Co(IO₃)₂ in P2₁
functional: r²SCAN and HSE06
wavenumber of the highest-lying longitudinal polar phonon: 806 cm-1

Rh2O3(II)-type In₂O₃, at 300 K
functional: DFT (r2SCAN)
median mean free path (MFP) of heat-conducting phonons: 87 nm
thermal-conductivity-weighted median phonon group velocity: 3.0 km/s
τ_median of heat-conducting phonons: 28 ps